Calculated properties

formula, symmetry, theory, computed energy gap [eV]
orthorhombic ZnSnN2, Pna21, evGW0, 1.39